Simulation summary

Task: estimate the HSE06 + SOC result for C substituting for Ge in plane 1 at the interface of amorphous Ti0.50(Si,Ge)0.50 on Si0.5Ge0.5 (site 3, with 4 Ti, 2 Ge and 1 Si neighbors, sample 4).
Answer: ΔE_seg (bulk reference) -0.33 eV and ΦBn shift 0.005 eV

Task: estimate the HSE06 + SOC result for Al for Si in plane 3 (site 3, with 4 Si as neighbours) at a contact of amorphous Ni0.50Si0.50 on Si, sample 4.
Answer: ΔE_seg (bulk reference) -0.37 eV and ΦBn shift 0.428 eV